DFT results

Formula & Symmetry & System & Method & Remark & Atomic spin population (Voronoi partitioning) [electrons] \\
\hline
HfO2 & Pca21 & Sc on Hf's site next to a vacancy of O, charge +2, spin 1/2, on the O site with 3 Hf at a mean 2.10 Å, about C1 symmetry, nucleus: Sc with 6 O at 2.05 to 2.26 Å, part of the defect, 2.26 Å from the atom with the most spin & DD-PBE0 on HSE06 geometries & the electron may be partly the host's own & -0.008 \\
HfZrO$_{4}$ & Pc & substitutional fluorine impurity at the oxygen site next to a substitutional scandium impurity at the hafnium site, polar orthorhombic phase, Hf and Zr in alternate (001) planes, charge -1, spin 1/2, on the O site with 2 Hf and 1 Zr at a mean 2.11 Å, about C1 symmetry, nucleus: Sc with 6 O at 2.11 to 2.34 Å and 1 F at 2.13 Å, part of the defect, 3.97 Å from the atom with the most spin & r²SCAN on HSE06 geometries & - & 0.003 \\